| crystal | space group | system | theory | remark | result | measured |
|---|---|---|---|---|---|---|
| Co2P2Sr | I4/mmm | uniaxial [001] strain of +1.6%, laterally clamped | LDA | - | net magnetic moment μ 0.00 Bohr magnetons per atom | - |
| MoNbTe3 | P21/m | lattice fixed to that of NbMoSe3 | PBE | - | electronic density of states near the Fermi level (within about 0.2 eV) 0.526 states/eV per atom | - |
| Cd4Se3Te | Cm | - | SCAN | - | effective mass of electrons 0.08 m_0 | - |
| Co6Ge3Si3Ti | P3m1 | (0001) plane strained biaxially by -3% | r2SCAN | - | electronic density of states near the Fermi level (within about 0.4 eV) 0.586 states/eV per atom; spin polarization near E_F 0.67 %; largest local spin magnetic moment μ_spin 0.605 μB | - |
| GeMgTe3 | Pm | +2.4% equibiaxial strain in (001), other strain components zero | PBE0 | - | calculated minimum direct energy gap 1.648 eV | - |
| Al2NiRu | P4/mmm | (110) plane strained biaxially by +1% | PET-MAD-S 1.6 (machine-learned potential) | - | volume per atom 12.8 Å3/atom | - |
| AlPt3 | Pm-3m | - | LDA | - | electronic density of states near the Fermi level (within about 0.2 eV) 0.644 states/eV per atom; mean Fermi speed 3.935 10⁵ m/s | - |
| HfO4Zr | I-4m2 | - | GW (G0W0@PBE) | - | calculated minimum direct energy gap 6.148 eV | - |
| Zr2SiGe | Pmmm | - | r2SCAN | - | enthalpy of formation -0.60 eV/atom | - |
| silica | P6222 | (0001) plane strained biaxially by -1.2% | LDA | - | effective mass of electrons 0.72 m_0 | SiO2 (amorphous): electron mass = 0.5 m_e (film, tunnelling effective mass, thermally grown thin oxide, Fowler-Nordheim tunnelling) |
| GaIn3N4 | P3m1 | - | HSE06 | - | calculated minimum direct energy gap 1.006 eV | - |
| yttrium borate | Pm-3m | - | r2SCAN | - | ρ 5.913 g/cm^3; mean nearest-neighbour distance 1.874 Å; cell parameter a 3.462 Å; average B-site bond length (6 nearest neighbors) 1.731 Å | - |
| BeS4Zn3 | P3m1 | - | PBEsol | - | directionally averaged hole effective mass (harmonic mean) 0.486 m_0; VRH shear modulus G 37.64 GPa; VRH Young's modulus 97.91 GPa; elastic constant C11 130.8 GPa; elastic constant C12 58.87 GPa | - |
| Mg6PAs3 | R-3m | - | LDA | - | enthalpy of formation -0.48 eV/atom | - |
| iron monostannide | P6/mmm | lattice fixed to that of FeGe | r2SCAN | - | net magnetic moment μ 0.92 Bohr magnetons per atom | - |
| silver gallium oxide | I-42d | - | PBE | doubtful | electronic density of states near the Fermi level (within about 0.2 eV) 0.029 states/eV per atom | - |